First-principles data

crystal & symmetry & method & result \\
\hline
SrCa2LaAg4 & R-3m, no. 166 & DFT-r2SCAN & mean imaginary part of the interband dielectric function from 800 to 2500 nm 23 \\
BaRh4S8 & C2/m & DFT-r2SCAN & nearest-neighbour Rh–S distance 2.28 Å; nearest-neighbour Ba–S distance 3.11 Å \\
LiLa2Ir4Ge3 & P-4m2 & DFT-r2SCAN & V/N 18.4 Å^3/atom \\
Ba2Ca2Bi2S & I4/mmm, no. 139 & r2SCAN+rVV10 shifted to the HSE06 gap & calculated offset of the absorption onset above the band gap 0.02 eV; direct absorption onset at α = 10 μm⁻¹ 1.83 eV; direct-transition absorption coefficient α(589 nm) 20 per μm; η_max of an ideal 0.5 μm thick solar cell (direct transitions only) 30.1 % \\